formula	space group	system	functional	remark	work function [eV]
WNb	Fd-3m	(111)-oriented surface, 18.5 Å film	PBEsol+SOC	-	3.7
B1 CeSb	-	(001)-oriented surface, 15.7 Å film	PBEsol+SOC	doubtful	3.6
MoWS2Se2	-	As-for-S substitution (AsS) (next to 2 Mo and 1 W) in a sheet, 1 in 12	DFT-LDA	doubtful	5.4
Ta3WMo2	-	(100) film, about 9 Å thick (on the ordered crystal's own axes), with Cr for the outermost Mo	GGA-PBEsol	-	4.7
FeCo	Pm-3m	(110)-oriented surface, 7.9 Å film	HSE12s	doubtful	4.8
Zr6SiSb2	P-62m	(10-10)-oriented surface, 19.5 Å film	GGA-PBEsol	-	3.8
CoMnVSi	F-43m	(110)-oriented surface, 4.0 Å film	vdW-DF	doubtful	4.4
Hf5ScC6	C2/m	(010)-oriented surface, 9.8 Å film	EV93	-	3.2
Sb2Te3	-	Pb-for-Sb substitution (PbSb) in a sheet, 5.56% Pb	HSE06 hybrid DFT	-	5.4
MnPdLaGe2	I-4m2	(100)-oriented surface, 8.5 Å film	HSE06 hybrid DFT	doubtful	3.9
ZnNi2V	P4/mmm	(110)-oriented surface, 9.0 Å film	HISS	-	4.4
Ir5W4Ta	P4/mmm	(110)-oriented surface, 7.8 Å film	HSE06 hybrid DFT	-	4.8
Rh5Cr	P-62m	(10-10)-oriented surface, 4.0 Å film	r2SCAN meta-GGA	-	4.2
In5Ag	P4/mmm	(110)-oriented surface, 9.2 Å film	HSE06 hybrid DFT	-	4.0
In5Ir2	C2/c	(001)-oriented surface, 7.6 Å film	GGA-PBEsol	-	4.2
Rh2Cr	P63/mmc	(0001)-oriented surface, 12.7 Å film	r2SCAN meta-GGA	-	4.5
Hf2CBi	P63/mmc	(11-20)-oriented surface, 5.1 Å film	AM05	-	3.6
Bi2GaIn6	-	slab cut parallel to the (001) plane, about 8 Å thick (on the ordered crystal's own axes)	AM05	-	3.5
CoSe	-	Te substituting for Se in a sheet, 1 in 18	r2SCAN meta-GGA	doubtful	4.4
SmAsTe	Pnma	(010)-oriented surface, 4.0 Å film	GGA-PBEsol	-	3.7
Au3In	Pmmn	(001) surface, 15.4 Å film	OFR2	-	4.6
Al2FeMn	-	slab cut parallel to the (110) plane, about 8 Å thick	r2SCAN meta-GGA	doubtful	4.6
Cr2CoC	Pnma	(100) surface, 7.7 Å film	r2SCAN meta-GGA	doubtful	4.7
Ga4PdIr2Ba	R-3m	(11-20)-oriented surface, 8.5 Å film	BEEF-vdW	-	4.0
PrLiO2	P21/c	(010)-oriented surface, 6.0 Å film	GGA-PBEsol	-	2.0
SnIr2LaSb	P4/nmm	(100)-oriented surface, 6.6 Å film	r2SCAN meta-GGA	-	4.0
Ga2AuPdCa	-	slab cut parallel to the (100) plane, about 8 Å thick (on the ordered crystal's own axes), with Ag for the outermost Au	HSEsol	-	3.9
AuMgBa2	P4/mmm	(110)-oriented surface, 11.4 Å film	rev-vdW-DF2	-	2.7
CaLaAuZn	F-43m	(110) surface, 7.7 Å film	GGA-PBEsol	-	3.0
NbTaN	P21/m	(001)-oriented surface, 10.8 Å film	optB88-vdW	-	3.3
TaTiCN	R3m	(11-20)-oriented surface, 6.1 Å film	GGA-PBEsol	-	3.9
Al3CuIr2Ru2	R-3m	(11-20)-oriented surface, 10.5 Å film	v2-sregTM	-	4.9